We ran rev-vdW-DF2 on adsorbed TaNF2 on ε-TaN(10-11) (N termination) and found that its shortest adsorbate-to-substrate Ta–N bond distance is 2.00 Å, its minimum Ta-Ta bond length between adsorbate and surface is 2.75 Å, its shortest adsorbate-to-substrate F–Ta bond distance is 2.14 Å, its shortest adsorbate-to-substrate N–Ta bond distance is 2.08 Å, its longest Ta–F bond in the adsorbed species is 2.10 Å and its d_Ta–N of the adsorbed species is 1.97 Å.